{"formula": "In4NPAs2", "sg": "Cm", "case": "+2.4% biaxial strain in the (001) plane", "xc": "GGA-PBEsol", "average volume per atom [Å³/atom]": 24}
{"formula": "orthorhombic Na₂NiO₂", "sg": "Immm", "case": "uniaxially strained by +2% along [100]", "xc": "r²SCAN", "strain energy [meV per atom]": 3.661, "uniaxial stress (tension positive) [GPa]": 4.799}
{"formula": "rhombohedral B₅P₃As₂", "sg": "R3m", "case": "uniaxially strained by +1.5% along [0001]", "xc": "GGA-PBEsol", "εs": 10}
{"formula": "tetragonal In₂AsSb", "sg": "P4̄m2", "xc": "GGA-PBEsol", "remark": "doubtful", "C13 [GPa]": 38.48, "C33 [GPa]": 69.32, "C44 [GPa]": 28.38}